Calculated properties

[HSE06] Cu3Al3Si5P8Se4 (I-4): volume = 19.8 Å³/atom
[r²SCAN+rVV10] RhPd3ZnIn3 (Fd-3m): volume = 16.2 Å³/atom
[r2SCAN] LaAg7Al6O14 (R-3): volume = 12.0 Å³/atom
[r2SCAN] Ce4PdO9 (Fmmm): volume = 13.3 Å³/atom
[r2SCAN] LiNi16Si24Te8 (P-3m1): volume = 16.0 Å³/atom
[r2SCAN] Ba3Lu2O5Cl2 (I4/mmm): volume = 19.6 Å³/atom
[r²SCAN+rVV10] Zr8P3S9 (R-3m): volume = 20.9 Å³/atom
[r2SCAN] Tl2NbV5O16 (P-1): volume = 15.1 Å³/atom
[r²SCAN+U] AgPd7O12 (P2/m): volume = 11.4 Å³/atom
[r2SCAN] Zr20Sb12N3Br (P-31m): volume = 20.5 Å³/atom
[r²SCAN+rVV10] Mg5Cd3Hf4O16 (C2): volume = 12.4 Å³/atom
[r²SCAN+rVV10] KGaSiSe4 (I222): volume = 28.5 Å³/atom